Crystal, Space group, Theory, Volume [Å³ per atom]
Al2GaSe3, C2/m, PET-OMAD-S+D3(BJ) (machine-learned potential), 23